DFT results

## α-NaBH4 (F-43m)
SevenNet-0+D3(BJ) (machine-learned potential) results
volume: 8.7 Å³/atom